Calculated properties

alpha-Al2O3 (space group R-3c), interstitial H, charge 0, spin 1/2, about S6 symmetry, nucleus: Al with 6 O at 1.85 to 1.97 Å, 3.66 Å from the atom with the most spin, mean of 6 alike | PBEsol on HSE06 geometries (remark: this charge is never the stable one; the isotropic part lacks core polarization) | ²⁷Al isotropic hyperfine coupling constant 7.43 MHz | b(²⁷Al) = (A$_∥$ − A$_{iso}$)/2 0.73 MHz